tetragonal Cd₄HgSeTe₄ (space group I4̄), +2.4% uniaxial deformation along [110] by Stillinger-Weber (force field) (remark: without LO-TO splitting) → highest phonon wavenumber at q = 0 (without LO–TO splitting) 228 cm-1